DFT results

compound  system  theory  remark  O 1s BE shift (initial state only) vs. mean O BE of the defect-free film [eV]  initial-state O 1s core-level binding energy shift relative to the same atom in the defect-free structure [eV]
amorphous InGaZnO4  O atom (bonded to 3 In and 1 Ga; 3.08 Å from the defect) at interstitial H (charge -1; as H on metal; nearest metals Zn at 1.7 Å, Ga at 1.9 Å, In at 3.0 Å, In at 3.3 Å and Zn at 3.4 Å)  r2SCAN  not checked against measurements; a learned potential made the glass; usually not the lowest form at this charge; without the cell's charged background, about 0.2 eV higher per unit of positive charge; with the core hole its sign may differ  -0.20  -0.10